DFT results

Crystal, Space group, System, Functional, Remark, Result
amorphous In-Ga-Zn oxide (In:Ga:Zn = 1:2:1), -, "Ga atom (neighbours O at 1.88, 1.93, 1.96 and 2.02 Å; H at 1.60 Å; nearest metal Ga at 2.80 Å; 1.6 Å from the defect) at an O vacancy holding one H (charge -1; as H on metal; the missing O was bonded to 1 In and 2 Ga; nearest metals In at 1.6 Å, Ga at 1.7 Å, Ga at 2.0 Å, Zn at 3.4 Å and In at 3.8 Å)", DFT-r2SCAN, "not checked against measurements; a learned potential made the glass; metals trap two of the electrons, and in HSE06 such forms are almost never as stable as charge +1; without the cell's charged background, about 0.2 eV higher per unit of positive charge; with the core hole its sign may differ", "Ga 1s binding energy shift without final-state effects, relative to the Ga average in the defect-free film -0.10 eV; ΔEB(Ga 1s, initial state) with respect to the same site in the defect-free cell -0.04 eV"
IrAl, Pm-3m, "antisite disorder, long-range order parameter 0.51, where 1 is ordered and 0 random", DFT-PBEsol, "the lattice partly rebuilt itself on relaxing; a cell changed shape, which a film might not allow; not fully relaxed", d_min(Al–Al) 2.52 Å; minimum interatomic distance r_min for Al-Ir pairs 2.32 Å; d_min(Ir–Ir) 2.57 Å
amorphous SiO2 with 4.1 OH/nm², -, "reaction benzaldehyde → C7H6O* (in which the surface's O-Si bond parts), 1.45 nm² slab cell, gas phase at 10 Pa", transition-state theory on r²SCAN+rVV10, this method missed its lab check on sticking probabilities; one patch of a glass that a learned potential made; the slab has a lower form, "log10 of the site-normalised net rate (s⁻¹) at 150 °C, parallel reactions not considered -11.9; log10 of the site-normalised net rate (s⁻¹) at 250 °C, parallel reactions not considered -9.5; log10 of the site-normalised net rate (s⁻¹) at 350 °C, parallel reactions not considered -8.2; log10 of the site-normalised net rate (s⁻¹) at 450 °C, parallel reactions not considered -7.4"
Mo in place of one Ni atom 0.3 Å below the Ni/Si-terminated NiSi(111) surface, -, "axes b < a < c, Mo relaxes off the site", r²SCAN+rVV10 on rescaled rev-vdW-DF2 geometries, the same calculation in rev-vdW-DF2 missed its lab check on pure metals, "Mo-for-Ni substitutional energy E_subst (reference states: pure solid Mo, pure ferromagnetic solid Ni) 1.31 eV; energy change on moving the impurity to this site from an equivalent site 4.0 Å below the surface -0.21 eV"
Si40C44H60 model of a-SiC:H at 42 at% H, -, "one Ne atom, site of lowest insertion energy in one supercell, nearest atom of the unperturbed glass 2.93 Å from its center, tightest contact Ne–H 2.93 Å, thermal motion neglected", r²SCAN+rVV10, the glass is a bond-switching model, highest harmonic vibrational wavenumber of the guest in the rigid glass 40 cm-1; 2nd highest guest harmonic frequency in the frozen-host approximation 30 cm-1
a-InGaZnO (In:Ga:Zn = 2:1:1) with one O atom replaced by N, -, "O site originally coordinated by Zn (1.98 Å) and three In (2.07, 2.15, 2.28 Å), EF at the CBM, referenced to ½N2 and ½O2", DFT-HSE06, "a learned potential made the glass; not checked against measurements, and a related check on crystals missed; a single hole may be bound too weakly; one site in one model", formation energy in charge state 0 5.09 eV
Si–H oxidation in SiH(SiH3)2–H (Si cluster model) by H2SO5(aq), -, "one-step oxidation mechanism, with 3 additional explicit waters, etchant as a preformed complex at 1 M", ωB97M-V/SMD//B3LYP-D4, "this method missed its lab check; B3LYP-D4 and ωB97M-V disagree, so the saddle may be misplaced; probably too high, as this functional overestimates saddles with a long O-O bond", "overall free-energy barrier ΔG‡ (25 °C, largest climb from the reactants or any earlier minimum) 144.9 kJ mol⁻¹; log₁₀(k_TST/s⁻¹) per bond (25 °C, [preassociated etchant] = 1 M) -12.6"
aqueous reaction between the OH⁻ anion and SiHF2-H that breaks the Si–H bond, -, "1 M etchant, 3 more waters treated explicitly, associative channel", r²SCAN-D4/SMD//B3LYP-D4, "this method missed its lab check; no saddle was found, so a constrained structure stands in for it", "ΔG_TS1 referenced to the separate reactants (Si–O bond making and H transfer, T = 25 °C) 30.3 kJ mol⁻¹; TS3 free energy relative to the reactants at infinite separation (Si-O bond-forming step with H transfer, T = 25 °C) 0.1 kJ mol⁻¹"